Computed values

bare monoclinic ZrO2(-111), surface Zr atom (bonded to 6 O, and to O of the adsorbate; 1.1 Å below the adsorbate-free surface's top heavy atom; one of 2 alike) beside the adsorbed product of the step MoO2Cl2 → MoO2Cl* + Cl*, coverage 0.75 per nm²
functional: r2SCAN ΔSCF on r2SCAN+rVV10 geometries
remark: its lab check passed, but had no case like this; its calibration, in a metal, may not carry over; the product may have lower forms; less sure for a transition metal in a compound
binding energy E_b of the zirconium 3d5/2 level with respect to the vacuum level of the surface without adsorbates (calibrated to one measured line): 186.64 eV